AlN(10-10), with one F on each top Al and one H on each top N, surface Al atom (bonded to F and 3 N, and to N of the adsorbate; 1.2 Å below the adsorbate-free surface's top heavy atom) beside intact adsorbed Hf(NMe2)4, 1.08 nm⁻² coverage; r²SCAN ΔSCF on r²SCAN+rVV10 geometries (remark: its lab check passed, but had no case like this); ΔE_B(Al 2p3/2) relative to the substrate line: 0.76 eV; Al 2p3/2 core-level shift excluding final-state screening, relative to the same line of the substrate: 0.68 eV; final-state component of the Al 2p3/2 CLS (referenced to the substrate line): 0.08 eV
α-cristobalite SiO2(101) surface with 4.9 NH2 groups per nm², Al atom (in C4H10AlO; bonded to O and C, and to 2 N of the surface) of the adsorbed product of the step N-H* + AlMe2(OiPr) → N-AlMe(OiPr)* + CH4, 0.61 nm⁻² coverage; r²SCAN ΔSCF on r²SCAN+rVV10 geometries (remark: not checked against measurements; one of several forms of this termination; the surface is metastable, as it has a lower form; the product may have lower forms); Al 2p3/2 XPS chemical shift with respect to Al bound to O and 2 C in gas-phase dimethylaluminium isopropoxide: -1.85 eV; initial-state part of the Al 2p3/2 shift (relative to Al bonded to O and 2 C in gaseous AlMe2(OiPr)): -1.01 eV; final-state part of the Al 2p3/2 core-level shift relative to Al bonded to O and 2 C in gas-phase AlMe2(OiPr): -0.84 eV
amorphous Al2O3 with 7.2 F per nm², surface Al atom (bonded to F and 4 O, and to I of the adsorbate; 1.9 Å below the adsorbate-free surface's top heavy atom) beside intact adsorbed SiH2I2, coverage 0.90 per nm²; HSE06 ΔSCF on r²SCAN+rVV10 geometries (remark: its lab check passed, but had no case like this; one small patch, and a learned potential made the glass; the surface is metastable, as it has a lower form); ΔE_B(Al 2p3/2) relative to the substrate line: 0.59 eV